1. LaCu2P2 [P-3m1, #164]: PET-MAD-S 1.6 (machine-learned potential) volume per atom 18 Å3/atom